Computed values

golden rule with model ε(q) on k·p from HSE with spin-orbit coupling, exact exchange interpolated by composition gives InAs at +1.2% strain a log10 of the direct hole Auger coefficient Cp of -26.75 cm⁶/s.
VASP (HSE06, coarse mesh) predicts that GaInAs2 deformed to −0.7% strain has a log10 of the direct hole Auger coefficient Cp of -27.72 cm⁶/s and a height of the lowest X or L valley of 0.576 eV.
golden rule with model ε(q) on k·p from HSE with spin-orbit coupling, exact exchange interpolated by composition gives GaSb at +1.6% strain a log10 of the direct hole Auger coefficient Cp of -28.59 cm⁶/s.